Calculated properties

* AlCu (space group P4/mmm), +2.25% biaxial strain parallel to (001): PBE+D3 electronic DOS in a window of about ±0.2 eV centered on the Fermi energy 0.312 states/eV per atom, Fermi-surface average of v_F 8.986 10⁵ m/s
* CaNi2P2 (space group I4/mmm): GGA-PBE electronic DOS in a window of about ±0.2 eV centered on the Fermi energy 0.428 states/eV per atom
* AgMg4As3 (space group P-6m2): revPBE electronic DOS in a window of about ±0.2 eV centered on the Fermi energy 0.248 states/eV per atom
* HfZrTiN3 (space group P3m1), +2.4% biaxial strain parallel to (0001): LDA (VWN) electronic DOS in a window of about ±0.2 eV centered on the Fermi energy 0.366 states/eV per atom